First-principles data

When tetragonal CaYAuZn (P4mm, no. 99) is calculated with DFT-r2SCAN, the nearest-neighbour Y–Au distance is 3.02 Å, the nearest-neighbour Y–Zn distance is 3.06 Å and the nearest-neighbour Ca–Zn distance is 3.21 Å.